Calculated properties

| compound | symmetry | system | theory | remark | result |
|---|---|---|---|---|---|
| gaseous GaHCl | - | name: chlorohydridogallium | binary-encounter-Bethe (BEB) theory on G0W0 levels//ωB97X-D3(BJ) | not checked against measurements | electron energy at the ionization cross section maximum 66 eV |
| WC | P-6m2, #187 | random distribution of Mo on the W sublattice, defect-to-lattice-site ratio 11.8:100, corresponding to 24% of the tungsten positions | PBEsol | - | ρ 14.2 g cm⁻³; volumetric strain with respect to the ideal crystal with an equal number of sites (error bar of at least 0.5 percentage points) -0.2 % |